Computed values

## rhombohedral Mn$_3$Zr$_3$S$_8$ [R$\bar{3}$m]
r²SCAN results
average Bader charge of Mn: 1.25 e
average Bader charge of Zr: 2.07 e
average Bader charge of S: -1.24 e

## cubic Sr$_2$MgWO$_6$
r²SCAN results
average Bader charge of Sr: 1.65 e
average Bader charge of Mg: 1.76 e
average Bader charge of W: 3.13 e
average Bader charge of O: -1.36 e